DFT results

transition-state theory on HSE06-D3(BJ)//r2SCAN+rVV10 predicts that the reaction [C4H12NSi]* + CoCp(CO)2 → [C4H12NSi]Co(C5H5)(CO)* + CO (CoCp(CO)2 = dicarbonyl(cyclopentadienyl)cobalt) at a full inhibitor layer of bis(dimethylamino)dimethylsilane (bound by SiMe2(NMe2)2 + H* → SiC4H12N* + C2H7N; 0.7 per nm²) on methyl-functionalized amorphous SiO₂ (model of SiOCH) with 2.8 Si-CH₃/nm² and 1.4 OH/nm² (1.45 nm² periodic slab, gas held at 10 Pa) (remark: not checked against measurements; its electronic state is in doubt; one patch of a glass that a learned potential made; the slab may have a lower form; with estimated vibrations) has a Arrhenius activation energy of the reaction from the adsorbed state (250 °C) of 1.63 eV, a log10 of the rate constant of the reaction from the adsorbed state in s⁻¹ (250 °C) of -3.4, a log10 of the reverse rate constant in s⁻¹ (250 °C) of 11.6 and a log10 of the reaction probability per collision (250 °C) of -15.8.
transition-state theory on r2SCAN+rVV10 predicts that the reaction Hf(NEtMe)4 → C12H31HfN4* + H* (by C-H scission; Hf(NEtMe)4 = tetrakis(ethylmethylamido)hafnium) at a full inhibitor layer of ethanol (bound by EtOH → C2H5O* + ½ H2; 5.7 per nm²), less one molecule per cell, on clean Ru(0001) (1.57 nm² periodic slab, gas held at 10 Pa) (remark: not checked against measurements; with estimated vibrations) has a Arrhenius activation energy of the reaction from the adsorbed state (250 °C) of 0.72 eV, a log10 of the prefactor of the reaction from the adsorbed state in s⁻¹ (250 °C) of 9.7, a log10 of the rate constant of the reaction from the adsorbed state in s⁻¹ (250 °C) of 2.8, a log10 of the reverse rate constant in s⁻¹ (250 °C) of 4.7 and a log10 of the reaction probability per collision (250 °C) of -11.1.
transition-state theory on r2SCAN+rVV10 gives the reaction Mo(CO)6 → Mo(CO)5* + CO* at a full inhibitor layer of hexafluoroacetylacetone (enol) (bound by Hhfac → C5HO2F6* + ½ H2; 2.6 per nm²) on bare Mo(110) (1.54 nm² cell, gas at 10 Pa) (remark: not checked against measurements; from a constrained structure, not a true saddle; the inhibitors move aside, over an unknown barrier; the top may be a constrained point on the way into the layer; with estimated vibrations) a Arrhenius activation energy of the reaction from the adsorbed state (250 °C) of 3.30 eV, a log10 of the prefactor of the reaction from the adsorbed state in s⁻¹ (250 °C) of 10.8, a log10 of the rate constant of the reaction from the adsorbed state in s⁻¹ (250 °C) of -21.0, a log10 of the reverse rate constant in s⁻¹ (250 °C) of -8.2 and a log10 of the reaction probability per collision (250 °C) of -33.8.
transition-state theory on optB88-vdW//r2SCAN+rVV10 gives the reaction WCl4* + H2 → WHCl3* + HCl on NH₂/NH-terminated a-Si₃N₄ (4.3 and 4.3 groups/nm², respectively) following N–H* + WCl₅(g) → N–WCl₄* + HCl(g) (1.16 nm² periodic slab, gas held at 10 Pa) (remark: not checked against measurements; its edge-sharing tetrahedra may be unusually reactive; one patch of a glass that a learned potential made; the slab has a lower form) a Arrhenius activation energy of the reaction from the adsorbed state (250 °C) of 1.16 eV, a log10 of the rate constant of the reaction from the adsorbed state in s⁻¹ (250 °C) of -0.7, a log10 of the reverse rate constant in s⁻¹ (250 °C) of 8.5, a Arrhenius activation energy of desorption of the gaseous product (250 °C) of 0.47 eV, a log10 of the rate constant of desorption of the gaseous product in s⁻¹ (250 °C) of 10.5 and a log10 of the reaction probability per collision (250 °C) of -14.2.
transition-state theory on optB88-vdW//r2SCAN+rVV10 gives the reaction O-H* + HfCp2Me2 → O-Hf(C5H5)2Me* + CH4 (HfCp2Me2 = bis(cyclopentadienyl)dimethylhafnium) at a full inhibitor layer of acetic acid (bound by AcOH + OH* → C2H3O2* + H2O; 6.7 per nm²), less one molecule per cell, on amorphous HfO₂ surface with an OH density of 6.7 nm⁻² (1.19 nm² periodic slab, gas held at 10 Pa) (remark: not checked against measurements; a surface atom is drawn up, over an unknown barrier; an unconfirmed saddle; one patch of a glass that a learned potential made; with estimated vibrations) a Arrhenius activation energy of the reaction from the adsorbed state (250 °C) of 1.29 eV, a log10 of the rate constant of the reaction from the adsorbed state in s⁻¹ (250 °C) of -0.9, a log10 of the reverse rate constant in s⁻¹ (250 °C) of -11.6 and a log10 of the reaction probability per collision (250 °C) of -10.9.
transition-state theory on rev-vdW-DF2//r2SCAN+rVV10 gives the reaction [C2H5S]* + MoCl5 → Cl* + [C2H5S]MoCl4 at a full inhibitor layer of ethanethiol (bound by EtSH → C2H5S* + ½ H2; 6.1 per nm²) on bare W(110) (1.48 nm² cell, gas at 10 Pa) (remark: not checked against measurements; each molecule is taken to wait as the bound ion; the adsorbed precursor is ionized, so this holds only at about one per cell; with estimated vibrations) a Arrhenius activation energy of the reaction from the adsorbed state (400 °C) of 2.19 eV and a log10 of the rate constant of the reaction from the adsorbed state in s⁻¹ (400 °C) of -5.0.
transition-state theory on r2SCAN+rVV10 gives the reaction OH* + benzotriazole → C6H4N3* + H2O on amorphous Al₂O₃ surface with an OH density of 7.2 nm⁻² (1.11 nm² periodic slab, gas held at 10 Pa) (remark: this method missed its lab check on sticking probabilities; a higher saddle may lie on the way; includes a surface proton's move; one patch of a glass that a learned potential made; other bonds change too; the slab has a lower form) a Arrhenius activation energy of the reaction from the adsorbed state (250 °C) of 0.48 eV, a log10 of the prefactor of the reaction from the adsorbed state in s⁻¹ (250 °C) of 12.3 and a log10 of the rate constant of the reaction from the adsorbed state in s⁻¹ (250 °C) of 7.7.
transition-state theory on rev-vdW-DF2//r2SCAN+rVV10 gives the reaction O-H* + MoOF4 → O-MoOF3* + HF on model native oxide of W: a-WO₃, 4.1 OH nm⁻² (1.46 nm² periodic slab, gas held at 10 Pa) (remark: this method missed its lab check on sticking probabilities; an unconfirmed saddle; one patch of a glass that a learned potential made; with estimated vibrations) a Arrhenius activation energy of the reaction from the adsorbed state (250 °C) of 0.32 eV, a log10 of the rate constant of the reaction from the adsorbed state in s⁻¹ (250 °C) of 10.1 and a log10 of the reaction probability per collision (250 °C) of -1.3.
transition-state theory on optB88-vdW//r2SCAN+rVV10 gives the reaction Zr(NMe2)4 → C8H23N4Zr* + H* (by C-H scission; Zr(NMe2)4 = tetrakis(dimethylamido)zirconium) at a full inhibitor layer of acetic acid (bound by AcOH → C2H3O2* + ½ H2; 6.7 per nm²), less one molecule per cell, on clean Cu(111) (1.48 nm² periodic slab, gas held at 10 Pa) (remark: not checked against measurements; an unconfirmed saddle; the inhibitors move aside, over an unknown barrier; with estimated vibrations) a Arrhenius activation energy of the reaction from the adsorbed state (250 °C) of 0.30 eV, a log10 of the rate constant of the reaction from the adsorbed state in s⁻¹ (250 °C) of 7.8, a log10 of the reverse rate constant in s⁻¹ (250 °C) of 6.5 and a log10 of the reaction probability per collision (250 °C) of -2.7.
transition-state theory on rev-vdW-DF2//r2SCAN+rVV10 predicts that the reaction O-H* + RuCpEt(CO)2 → O-RuEt(CO)2* + CpH (RuCpEt(CO)2 = dicarbonyl(cyclopentadienyl)(ethyl)ruthenium) on TiN(111) with a full monolayer of O at the next-layer N lattice sites and 1/3 ML H bonded to O (0.93 nm² periodic slab, gas held at 10 Pa) (remark: this method missed its lab check on sticking probabilities; from a constrained structure, not a true saddle; with estimated vibrations) has a Arrhenius activation energy of the reaction from the adsorbed state (250 °C) of 1.62 eV, a log10 of the rate constant of the reaction from the adsorbed state in s⁻¹ (250 °C) of -4.0 and a log10 of the reaction probability per collision (250 °C) of -15.6.